interfacial O in the Ir(111)/Si3N4(0001) coincidence interface (beta polymorph of Si3N4), lowest-energy site, one solute atom per 1.60 nm², 25:3 surface unit cell match, twist angle 30°, Si3N4 strain 3.2% and 3.2% | DFT (r2SCAN) (remark: an idealized interface, with no sites tried inside the Si3N4) | distance between the oxygen solute and its closest silicon neighbor: 1.63 Å | distance between the oxygen solute and its closest iridium neighbor: 2.00 Å | Bader charge of the O solute: -1.34 e | Hirshfeld magnetic moment on the O solute atom: 0.00 Bohr magnetons | V_Vor(O solute): 13.4 Å3
interfacial O in the Mo(110)/Si3N4(0001) coincidence interface (beta polymorph of Si3N4), lowest-energy site, one solute atom per 1.05 nm², 15:2 surface unit cell match, twist angle 19.5°, Si3N4 strain 3.6% and 1.5% | DFT (r2SCAN) (remark: an idealized interface, with no sites tried inside the Si3N4) | distance between the oxygen solute and its closest silicon neighbor: 1.64 Å | distance between the oxygen solute and its closest molybdenum neighbor: 2.08 Å | Bader charge of the O solute: -1.48 e | Hirshfeld magnetic moment on the O solute atom: 0.00 Bohr magnetons | V_Vor(O solute): 11.3 Å3
interstitial O at the metastable form of the coincidence interface of C54 TiSi2(001) with N-terminated wurtzite AlN(000-1), most stable site, one solute atom per 0.79 nm², matched at 4:9 surface cells, rotated by 0.1°, AlN strained by 2.5% and 1.9%, with a the shortest axis and c the longest | DFT (r2SCAN) (remark: an idealized interface, with no sites tried inside the AlN; the clean interface may be only metastable) | distance between the oxygen solute and its closest silicon neighbor: 1.75 Å | distance between the oxygen solute and its closest titanium neighbor: 2.05 Å | Bader charge of the O solute: -1.51 e | V_Vor(O solute): 11.4 Å3
O sitting interstitially at the (113) twin boundary in TiSi2 (C54 structure), most stable site, one solute atom per 0.72 nm², with a the shortest axis and c the longest | DFT (r2SCAN) | distance between the oxygen solute and its closest silicon neighbor: 1.76 Å | distance between the oxygen solute and its closest titanium neighbor: 1.97 Å | Bader charge of the O solute: -1.51 e | V_Vor(O solute): 10.7 Å3
interstitial O at the coincidence interface of RuAl(110) with Si-terminated 3C-SiC(111), lowest-energy site, one solute atom per 1.64 nm², 13:20 surface unit cell match, twist angle 16.1°, SiC strain 0.8% and -1.3% | DFT (r2SCAN) (remark: an idealized interface, with no sites tried inside the SiC) | distance between the oxygen solute and its closest silicon neighbor: 1.65 Å | distance between the oxygen solute and its closest aluminum neighbor: 1.76 Å | distance between the oxygen solute and its closest ruthenium neighbor: 2.12 Å | Bader charge of the O solute: -1.57 e | Hirshfeld magnetic moment on the O solute atom: 0.00 Bohr magnetons | V_Vor(O solute): 10.5 Å3
interfacial O in the Cu(111)/Si3N4(0001) coincidence interface (beta polymorph of Si3N4), lowest-energy site, one solute atom per 0.50 nm², 9:1 surface unit cell match, twist angle 0°, Si3N4 strain -0.3% and -0.3% | DFT (r2SCAN) (remark: an idealized interface, with no sites tried inside the Si3N4) | distance between the oxygen solute and its closest silicon neighbor: 1.62 Å | distance between the oxygen solute and its closest copper neighbor: 1.92 Å | Bader charge of the O solute: -1.46 e | Hirshfeld magnetic moment on the O solute atom: 0.00 Bohr magnetons | V_Vor(O solute): 10.5 Å3
interstitial O at the coincidence interface of B20 CoSi(001) with TiN(001), lowest-energy site, one solute atom per 0.77 nm², 4:9 surface unit cell match, twist angle 0°, TiN strain -2.4% and -2.4% | DFT (r2SCAN) (remark: an idealized interface, with no sites tried inside the TiN; may not be fully relaxed; the host has moments that may be an artifact; the interface was relaxed in a higher electronic state) | distance between the oxygen solute and its closest silicon neighbor: 1.78 Å | distance between the oxygen solute and its closest cobalt neighbor: 1.99 Å | distance between the oxygen solute and its closest titanium neighbor: 2.03 Å | Bader charge of the O solute: -1.61 e | V_Vor(O solute): 9.8 Å3
interstitial O at the Σ9 (221)[1-10] symmetric tilt grain boundary in fluorite CoSi2, most stable site, solute coverage of 1 atom per 1.27 nm² | DFT (r2SCAN) | distance between the oxygen solute and its closest silicon neighbor: 1.72 Å | Bader charge of the O solute: -1.79 e | V_Vor(O solute): 13.4 Å3
interfacial O in the Rh(111)/Si3N4(0001) coincidence interface (beta polymorph of Si3N4), lowest-energy site, one solute atom per 1.56 nm², 25:3 surface unit cell match, twist angle 30°, Si3N4 strain 2% and 2% | DFT (r2SCAN) (remark: an idealized interface, with no sites tried inside the Si3N4) | distance between the oxygen solute and its closest silicon neighbor: 1.61 Å | distance between the oxygen solute and its closest rhodium neighbor: 1.97 Å | Bader charge of the O solute: -1.34 e | V_Vor(O solute): 13.0 Å3
interstitial O at the coincidence interface of CoAl(110) with Si-terminated 3C-SiC(111), lowest-energy site, one solute atom per 0.90 nm², 8:11 surface unit cell match, twist angle 12.4°, SiC strain 3.1% and -3.3% | DFT (r2SCAN) (remark: an idealized interface, with no sites tried inside the SiC; may not be fully relaxed; the host has moments that may be an artifact; the interface was relaxed in a higher electronic state) | distance between the oxygen solute and its closest silicon neighbor: 1.68 Å | distance between the oxygen solute and its closest aluminum neighbor: 1.84 Å | distance between the oxygen solute and its closest cobalt neighbor: 2.01 Å | Bader charge of the O solute: -1.74 e | Hirshfeld magnetic moment on the O solute atom: 0.01 Bohr magnetons | V_Vor(O solute): 9.3 Å3